{"compound": "AgAu2PS4", "space_group": "I222", "method": "r2SCAN+rVV10", "electron affinity of the monolayer [eV]": 3.60, "layer thickness d (between outermost atomic centres) [Å]": 2.63, "centre-to-centre layer separation in the crystal [Å]": 4.48, "closest atomic contact between neighboring layers [Å]": 3.41}
{"compound": "WNCl3", "space_group": "P-1", "method": "r2SCAN+rVV10", "electron affinity of the monolayer [eV]": 5.60, "layer thickness d (between outermost atomic centres) [Å]": 5.98, "centre-to-centre layer separation in the crystal [Å]": 6.74, "closest atomic contact between neighboring layers [Å]": 3.39}
{"compound": "TiNaI4", "space_group": "P2/m", "method": "r2SCAN+U+rVV10", "electron affinity of the monolayer [eV]": 4.62, "M_tot (monolayer) [μB per formula unit]": 1, "layer thickness d (between outermost atomic centres) [Å]": 3.35, "centre-to-centre layer separation in the crystal [Å]": 6.74, "closest atomic contact between neighboring layers [Å]": 4.07}
{"compound": "P2TeS8", "space_group": "C2/m", "method": "r2SCAN+rVV10", "electron affinity of the monolayer [eV]": 4.86, "layer thickness d (between outermost atomic centres) [Å]": 3.29, "centre-to-centre layer separation in the crystal [Å]": 5.31, "closest atomic contact between neighboring layers [Å]": 3.35}
{"compound": "CdI2", "space_group": "P-3m1", "method": "r2SCAN+rVV10", "electron affinity of the monolayer [eV]": 3.73, "layer thickness d (between outermost atomic centres) [Å]": 3.44, "lattice strain on going from bulk to free-standing monolayer [%]": 0.0, "centre-to-centre layer separation in the crystal [Å]": 6.90, "closest atomic contact between neighboring layers [Å]": 4.24}